Calculated properties

compound & functional & Hirshfeld charge on the W in the first reactant [e] & I-H distance (reacting bond in the second reactant) [Å] & I-H Mayer bond order (reacting bond in the second reactant) & Hirshfeld charge on the I in the second reactant [e] \\
\hline
the gas-phase oxidative addition WCp2 + HI → WHCp2I & ωB97X-D3(BJ) & 0.20 & 1.61 & 0.99 & -0.06 \\